Q: What does PET-OMAD-S (machine-learned potential) give for TiNbSi4 in F222?
A: The average volume per atom is 14 Å3/atom.

Q: What does GAM give for Sr4O2TeSe in Amm2?
A: The average volume per atom is 28 Å3/atom.

Q: What does SevenNet-l3i5 (machine-learned potential) give for orthorhombic V₁₁Mo in Immm?
A: The average volume per atom is 14 Å3/atom.

Q: What does DFT (PBEsol) give for Ta2Mo2C3 in C2/m?
A: The average volume per atom is 12 Å3/atom.

Q: What does DFT (PBEsol) give for monoclinic Ti₂PdPt in C2/m?
A: The average volume per atom is 15 Å3/atom.

Q: What does DFT (r2SCAN) give for monoclinic IrAsTe in P2₁/c?
A: The average volume per atom is 21 Å3/atom.

Task: estimate the DFT (PBEsol) result for tetragonal Nb₈Mo in I4/mmm.
Answer: average volume per atom 17 Å3/atom

Task: estimate the DFT (PBEsol) result for monoclinic Cu₄Cd₂Si₂Te₃S₅ in Pm.
Answer: average volume per atom 22 Å3/atom

Task: estimate the PET-MAD-S 1.6 (machine-learned potential) result for tetragonal BaIn₂Te₄ in I422.
Answer: average volume per atom 38 Å3/atom

Q: What does PET-OMat-S (machine-learned potential) give for trigonal Mg₂B in P3̄m1?
A: The average volume per atom is 16 Å3/atom.

Q: What does DFT (r2SCAN) give for orthorhombic Cu₄Bi₄Hf₂O₈SeS₃ in Amm2?
A: The average volume per atom is 15 Å3/atom.

Q: What does MACE-MPA-0 (machine-learned potential) give for tetragonal BaYSb in I4/mmm?
A: The average volume per atom is 36 Å3/atom.